Calculations on tetragonal HfPt2 (I4/mmm) with HSE yield a formation energy of -1.2 eV/atom.
Calculations on monoclinic Sr2ZnCdO2Te2 (Cm) with r2SCAN+D3(BJ) (remark: doubtful: it includes the strain energy of another functional's geometry) yield a formation energy of -1.8 eV/atom.
With MACE-MPA-0 (machine-learned potential), we obtain for rhombohedral Hg2Cu3S3Te2 (R3m) a formation energy of -0.1 eV/atom.
Calculations on tetragonal BaAl2AuZn (I4mm) with r2SCAN+rVV10 yield a formation energy of -0.5 eV/atom.
With rev-vdW-DF2, we obtain for ScRuZn2 (I4/mmm) a formation energy of -0.4 eV/atom.
With LAK, we obtain for orthorhombic CoAsTe (Pmn21) (remark: doubtful: it includes the strain energy of another functional's geometry) a formation energy of 0.0 eV/atom.
With HSE, we obtain for SnSi3O8 (P-4) a formation energy of -2.5 eV/atom.
Calculations on monoclinic In2GaAsP2 (Cm) with HSE (remark: doubtful: it includes the strain energy of another functional's geometry) yield a formation energy of 0.0 eV/atom.
Calculations on CuLu3Sb2Te2 (P-4m2) with WC (remark: doubtful: it includes the strain energy of another functional's geometry) yield a formation energy of -0.5 eV/atom.
With GGA-PBEsol, we obtain for tetragonal ZrZn (P4/mmm) a formation energy of -0.3 eV/atom.
Calculations on Be2Zn2SeS3 (C2) with HSE (remark: doubtful: it includes the strain energy of another functional's geometry) yield a formation energy of -1.0 eV/atom.
With revTPSS, we obtain for rhombohedral Sc2Se3 (R-3c) a formation energy of -1.8 eV/atom.
Calculations on tetragonal Zr4V4SnGe3 (I4mm) with r²SCAN yield a formation energy of -0.6 eV/atom.
Calculations on rhombohedral Hf3Te2Se (R32) with r2SCAN+SOC yield a formation energy of -0.9 eV/atom.
Calculations on tetragonal MnCoS2 (P-4m2) with LAK (remark: doubtful: it includes the strain energy of another functional's geometry) yield a formation energy of -0.2 eV/atom.
With r²SCAN, we obtain for cubic In2MnZnF6 (Fm-3m) a formation energy of -2.3 eV/atom.
Calculations on cubic Zn7P (Fm-3m) with GGA-PBEsol yield a formation energy of 0.1 eV/atom.
With LDA, we obtain for monoclinic Sn3Ge3Se2S2Te2 (Cm) (remark: doubtful: it includes the strain energy of another functional's geometry) a formation energy of -0.3 eV/atom.
With SCAN, we obtain for tetragonal BeMgSn2As4 (I-42m) a formation energy of -0.3 eV/atom.
Calculations on tetragonal Ca2AuAl7 (P4mm) with BLYP yield a formation energy of -0.5 eV/atom.
Calculations on TiMo3 (Fm-3m) with r2SCAN+SOC yield a formation energy of -0.1 eV/atom.
With HSE, we obtain for tetragonal ZnScZr2 (P4mm) (remark: doubtful: it includes the strain energy of another functional's geometry) a formation energy of -0.2 eV/atom.
Calculations on rhombohedral LiAlSn2O6 (R3) with GGA-PBEsol yield a formation energy of -2.1 eV/atom.
Calculations on orthorhombic Ga5N2As3 (Imm2) with MACE-MPA-0 (machine-learned potential) yield a formation energy of -0.2 eV/atom.
With TPSS, we obtain for Sn3TeS3Se2 (Cm) (remark: doubtful: it includes the strain energy of another functional's geometry) a formation energy of -0.3 eV/atom.
Calculations on tetragonal ZnCo3Al2 (P4/mmm) with SCAN+rVV10 (remark: doubtful: it includes the strain energy of another functional's geometry) yield a formation energy of -0.4 eV/atom.
With AM05, we obtain for tetragonal ordered In0.5Al0.5Au (P4/mmm) a formation energy of -0.1 eV/atom.
With GGA-PBEsol, we obtain for trigonal SrMgAg2Si2 (P-3m1) a formation energy of -0.3 eV/atom.
Calculations on trigonal Ag2HfBr6 (P-31m) with LDA yield a formation energy of -1.2 eV/atom.
With r2SCAN+D3(BJ)-ATM, we obtain for tetragonal LiAgSc2S4 (I-4) a formation energy of -1.6 eV/atom.
Calculations on monoclinic NaSbSe3 (C2/m) with GGA-PBEsol yield a formation energy of -0.4 eV/atom.
Experimentally, MgGa2 (phase not stated) has a formation enthalpy of -27.72 kJ/mol (derived from measured fusion and liquid mixing enthalpies, fusion and mixing calorimetry). Calculations on MgGa2 (P6/mmm) with r²SCAN yield a formation energy of -0.1 eV/atom.